With r2SCAN+SOC, we obtain for a Pb substitutional on Ag (PbAg) in tetragonal Ag1 Ir1 Sc2 (P4/mmm, No. 123) (1/8 substitution) a density of states within about 0.4 eV of the Fermi level of 0.553 states/eV per atom.
Calculations on orthorhombic Ir5 Mo2 Pt1 (Amm2, No. 38) with SCAN+rVV10 yield a density of states within about 0.4 eV of the Fermi level of 0.661 states/eV per atom.
Calculations on a neutral Ti vacancy in MgTi2Rh3 (P4/mmm) (24-atom cell) with SG4 yield a density of states within about 0.4 eV of the Fermi level of 0.485 states/eV per atom.
With GGA-PBEsol, we obtain for a neutral Ta vacancy (VTa) in orthorhombic Pt2 Ta1 (Immm, No. 71) (27-site supercell) a density of states within about 0.4 eV of the Fermi level of 0.554 states/eV per atom.
With rSCAN, we obtain for trigonal C1 Hf2 N2 Ti1 (P-3m1, No. 164) a density of states within about 0.4 eV of the Fermi level of 0.325 states/eV per atom.
With HSE12, we obtain for an As substitutional on Se (AsSe) (next to 1 Ti and 2 Zr) in monoclinic ordered Zr0.5Ti0.5Se2 (P2/m, No. 10) (1/16 substitution) a density of states within about 0.4 eV of the Fermi level of 0.172 states/eV per atom.
With DFT-LDA, we obtain for trigonal Co1 Fe1 Ni3 (P3m1, No. 156) a density of states within about 0.4 eV of the Fermi level of 1.389 states/eV per atom, a spin polarisation near the Fermi level of -36.10 % and a largest spin moment on one atom of 2.150 μB.
With HSE, we obtain for a Ge substitutional on Si (GeSi) (site 5 of 5) in trigonal Co1 Ni2 Pt1 Si5 (P3m1, No. 156) (1/20 substitution) a density of states within about 0.4 eV of the Fermi level of 0.276 states/eV per atom.
Calculations on hexagonal La1 Rh6 Sb1 Si3 (P-6m2, No. 187) with HSEsol yield a density of states within about 0.4 eV of the Fermi level of 0.282 states/eV per atom.
With optB88-vdW, we obtain for neutral N in an interstitial position (N_i) in tetragonal Ge3 Ir4 La2 Zn1 (P-4m2, No. 115) (30-site supercell) a density of states within about 0.4 eV of the Fermi level of 0.495 states/eV per atom.
With r2SCAN+D3(BJ)-ATM+SOC, we obtain for rhombohedral ordered In0.5Ga1.5NSb (R3m, No. 160) a density of states within about 0.4 eV of the Fermi level of 0.166 states/eV per atom.
Calculations on a neutral Cu vacancy (VCu) (4-fold site) in tetragonal Ca2 Cu3 Ge4 Zn1 (P-4m2, No. 115) (30-site supercell) with r2SCAN+SOC yield a density of states within about 0.4 eV of the Fermi level of 0.332 states/eV per atom.
With GGA-PBEsol, we obtain for a Pb substitutional on Ge (PbGe) (site 2 of 3) in tetragonal Cu1 Ge4 Ni3 Y2 (P-4m2, No. 115) (1/12 substitution) a density of states within about 0.4 eV of the Fermi level of 0.463 states/eV per atom.
Calculations on orthorhombic Pd2 Se2 Y7 (Imm2, No. 44) with r²SCAN yield a density of states within about 0.4 eV of the Fermi level of 0.828 states/eV per atom.
With SOGGA, we obtain for Sr2Mg6Zn3 (P31m) a density of states within about 0.4 eV of the Fermi level of 0.613 states/eV per atom.
With r2SCAN+D3(BJ)-ATM, we obtain for D022 TaAl3 a density of states within about 0.4 eV of the Fermi level of 0.161 states/eV per atom.
With HSE, we obtain for tetragonal Au1 Ca2 Pd3 Si4 (P-4m2, No. 115) a density of states within about 0.4 eV of the Fermi level of 0.383 states/eV per atom.
Calculations on a Hf substitutional on Nb (Hf_Nb) in tetragonal Ge2 Nb1 V2 Zr1 (P4mm, No. 99) (1/4 substitution) with mBEEF yield a density of states within about 0.4 eV of the Fermi level of 0.471 states/eV per atom.
Calculations on monoclinic Cu2 Rh1 Zn5 (C2/m, No. 12) with r²SCAN yield a density of states within about 0.4 eV of the Fermi level of 0.272 states/eV per atom.
With HSE, we obtain for monoclinic Sb1 Si1 Te2 Y4 (P2/m, No. 10) a density of states within about 0.4 eV of the Fermi level of 0.256 states/eV per atom.
Calculations on a Ta substitutional on Ti (TaTi) in L21 TiNi2Sn (1/8 substitution) with HSE03 yield a density of states within about 0.4 eV of the Fermi level of 0.396 states/eV per atom.
Calculations on neutral Au on the Pd site (AuPd) (site 3 of 5) in tetragonal Au1 Mn1 Pd14 (P4/mmm, No. 123) (32-site supercell) with HISS yield a density of states within about 0.4 eV of the Fermi level of 0.377 states/eV per atom, a spin polarisation near the Fermi level of -56.65 %, a net spin moment of the cell of 18.35 μB and a largest spin moment on one atom of 4.524 μB.
Calculations on Nb3W9S16Cl2Te6 (P3) (close pair) with HSE06+D3(BJ) yield a density of states within about 0.4 eV of the Fermi level of 0.222 states/eV per atom.
Calculations on monoclinic Ge1 In1 La4 (P21/m, No. 11) with GGA-PBEsol yield a density of states within about 0.4 eV of the Fermi level of 1.151 states/eV per atom.
Calculations on neutral Te on the Sn site (TeSn) (next to 3 S and 3 Se) in rhombohedral ordered SnS0.75SeTe0.25 (R3m, No. 160) (24-site supercell) with GGA-PBEsol yield a density of states within about 0.4 eV of the Fermi level of 0.266 states/eV per atom.
Calculations on orthorhombic Al8 Co1 La2 (Cmmm, No. 65) with DFT-LDA yield a density of states within about 0.4 eV of the Fermi level of 0.366 states/eV per atom.
Calculations on monoclinic Ag2 Al3 Ca2 (C2/m, No. 12) with GGA-PBEsol yield a density of states within about 0.4 eV of the Fermi level of 0.489 states/eV per atom.
With GGA-PBEsol, we obtain for Cd substituting for Co in TiCoSi (P-62m) (1 in 9) a density of states within about 0.4 eV of the Fermi level of 0.716 states/eV per atom.
With GGA-PBEsol, we obtain for hexagonal Ni13 Ti3 (P-6m2, No. 187) a density of states within about 0.4 eV of the Fermi level of 1.080 states/eV per atom, a spin polarisation near the Fermi level of -20.99 % and a largest spin moment on one atom of 0.590 μB.
With rev-vdW-DF2, we obtain for the neutral In self-interstitial (In_i) in trigonal In3 O2 Sr9 (P-3m1, No. 164) (28-site supercell) a density of states within about 0.4 eV of the Fermi level of 0.863 states/eV per atom.
With GGA-PBEsol, we obtain for a neutral Cr vacancy (VCr) (12-fold site) in hexagonal Cr2 Mo1 (P63/mmc, No. 194) (36-site supercell) a density of states within about 0.4 eV of the Fermi level of 1.329 states/eV per atom.
Calculations on a neutral Ti vacancy (VTi) (site 3 of 3) in rhombohedral C4 Ta3 Ti5 (R3m, No. 160) (24-site supercell) with HSE yield a density of states within about 0.4 eV of the Fermi level of 0.419 states/eV per atom.